First-principles data

compound & space group & system & functional & remark & result \\
\hline
OH-terminated amorphous Ta$_{2}$O$_{5}$ (4.7 OH nm⁻²) & - & reaction O-[C5H13O2Si]* + Ru(EtCp)2 → O-Ru(EtCp)* + [C5H13O2Si]EtCp (Ru(EtCp)2 = bis(ethylcyclopentadienyl)ruthenium) at a full inhibitor layer of trimethoxy(propyl)silane (bound by Si(nPr)(OMe)3 + H* → SiC5H13O2* + CH4O; 1.6 per nm²), A = 1.27 nm², P = 10 Pa & transition-state theory on HSE06-D3(BJ)//r²SCAN+rVV10 & not checked against measurements; a higher saddle may lie on the way; from a constrained structure, not a true saddle; one patch of a glass that a learned potential made; the products lie above the transition state; the slab has a lower form; with estimated vibrations & log10 of the rate constant from the adsorbed state in s⁻¹ at 250 °C -32.4 \\
amorphous InGaZnO$_{4}$ (a-InGaZnO$_{4}$) & - & O atom (bonded to 2 Ga and 2 Zn; 2.97 Å from the defect) at an O vacancy (charge +2; the missing O was bonded to 2 In and 2 Zn; nearest metals Zn at 2.1 Å, In at 2.3 Å, In at 2.4 Å, Zn at 2.6 Å and Ga at 3.2 Å) & LAK on r²SCAN geometries & such values missed their lab check; a learned potential made the glass & ¹⁷O QCC (C_Q) 2.45 MHz \\
pair of neutral Tc and Pd atoms in vacuum & - & lowest electronic state found, relative to the separated-atom limit & scalar-relativistic r²SCAN & not checked against measurements & E$_{int}$ at R = 0.3 Å 11558.3 eV; E$_{int}$ at R = 0.35 Å 7949.4 eV; E$_{int}$ at R = 0.4 Å 5471.0 eV; E$_{int}$ at R = 0.45 Å 3876.1 eV; E$_{int}$ at R = 0.5 Å 2841.2 eV; E$_{int}$ at R = 0.6 Å 1623.5 eV \\
bare RuAl(110) & - & Si atom (in SiH2; bonded to 2 H, and to 2 Ru of the surface) of reacted SiH4 (split into SiH2 (on Ru) and 2 × H (on Ru)), coverage 1.00 per nm² & RPBE ΔSCF on r²SCAN+rVV10 geometries & not checked against measurements; other products may be lower & work-function-corrected Si 2p3/2 binding energy shift vs. Si with 4 bonded H neighbours in SiH$_{4}$ vapour (Φ of the adsorbate-free surface added) -3.70 eV \\
polar orthorhombic (Pca21) Hf$_{0.5}$Zr$_{0.5}$O$_{2}$ with Gd on 6.25% of the cation sites and compensating vacancies on 1.56% of the O sites & - & biaxially strained (0%) (001) film, one Hf$_{15}$Zr$_{15}$Gd$_{2}$O$_{63}$ special quasi-random supercell, monodomain state, direction 1 the long axis and direction 3 the polar axis, with P measured from fluorite & r2SCAN meta-GGA & not checked against measurements & elastic stiffness constant C$_{11}$ 350 GPa; elastic stiffness constant C$_{22}$ 380 GPa; elastic stiffness constant C$_{33}$ 378 GPa; elastic stiffness constant C$_{23}$ 125 GPa; elastic stiffness constant C$_{13}$ 107 GPa; elastic stiffness constant C$_{12}$ 137 GPa \\
reaction 5 Al(C2H5)3(g) + TiCl4(g) → TiAl(s) + 4 Al(C2H5)2Cl(g) + 7/2 C2H4(g) + 7/2 C2H6(g) & - & - & ωB97M-V with measured sublimation enthalpies and rev-vdW-DF2's formation energy of the solid & this method missed its lab check & Δ$_{r}$H(298 K) -1.45 eV \\
Pd2As & Cmc21 & r2SCAN structure, axes a < c < b & r²SCAN+SOC & - & ρ₀λ product along a (constant mean free path approximation) 25.5 ×10⁻¹⁶ Ω m²; ρλ along the b axis at constant λ 25.1 ×10⁻¹⁶ Ω m²; (ρ₀λ)_c, constant mean free path 26.8 ×10⁻¹⁶ Ω m²; ρλ product (constant mean free path, from the direction-averaged conductivity) 25.8 ×10⁻¹⁶ Ω m² \\
surface reaction SiO(ads) → O(ads) + Si(ads) on Mo(321) & - & - & harmonic transition-state theory on RPBE//rev-vdW-DF2 & the barrier may be too low, as DFT didn't follow the whole path & log10 k$_{fwd}$ (s⁻¹) at 200 °C 8.8; log10 k$_{fwd}$ (s⁻¹) at 300 °C 9.6; log10 k$_{fwd}$ (s⁻¹) at 400 °C 10.1; 300 °C reverse rate constant per site at unit coverages, log10(k/s⁻¹) 5.9; log10 of the reaction probability per incident gas molecule at 300 °C 0.0 \\